Calculated properties

Formula	Space group	System	Theory	Theoretical smallest direct gap [eV]
tetragonal ZrOS	-	-	WC	0.733
Ba$_{3}$SiS$_{5}$	No. 140	-	r2SCAN+D3(BJ)	2.578
PdCs$_{2}$Br$_{4}$	No. 139	in the unit cell of Rb$_{2}$PdBr$_{4}$	DSH	4.888
zinc-blende SiGe	-	under +3% shear between [001] and [110]	DFT-HSE06	2.342